We ran RPBE at r2SCAN's lattice on Sn on In's site next to interstitial O in InGaZnO4 (P2/m) (Ga and Zn ordered in rows, charge +1, C1 symmetry) (remark: the structure may be metastable in r2SCAN) and found that its bond length r(O–O) in the defect center is 1.451 Å.
We ran DFT (r2SCAN) on Hf on Al's site next to interstitial O in α-Al2O3 (R-3c) (charge +1, C1 symmetry) and found that its bond length r(O–O) in the defect center is 1.420 Å and its total spin moment m_spin is 0 μB.
We ran r2SCAN+rVV10 on an O atom (in O2; bonded to O, and to Si of the surface) of reacted O2 (turned into CH3O2 (with CH3 from the slab, on Si)) on (101) face of alpha-cristobalite SiO2 with 2.4 O-bound trimethylsilyl groups and 2.4 OH groups per square nanometre (adsorbed at a surface density of 0.61 × 10¹⁴ per cm²) (remark: one of several forms of this termination; other products may be lower) and found that its O–O bond length is 1.47 Å, its length of the O-Si bond to the substrate is 1.68 Å and its vertical distance above the highest heavy atom of the adsorbate-free surface is -1.0 Å.
We ran PBEsol at r2SCAN's lattice on interstitial O next to interstitial O in beta-Ga2O3 (C2/m) (charge -2, Ci symmetry) and found that its bond length r(O–O) in the defect center is 1.416 Å.